A surface Hf atom (bonded to 5 O, and to O of the adsorbate; 3.1 Å below the adsorbate-free surface's top heavy atom) beside reacted CO2 (turned into CHO3 (with OH from the slab, on Hf)) on amorphous HfO2 bearing 6.7 OH groups per square nanometer (at a coverage of 0.84/nm²) was studied in r²SCAN+rVV10 (remark: one small patch, and a learned potential made the glass; other products may be lower), where its min. Hf-O bond distance equals 2.04 Å, its maximum bond distance r_max(Hf–O) equals 2.18 Å and its interatomic distance of the Hf-O bond (substrate to adsorbate) equals 2.03 Å.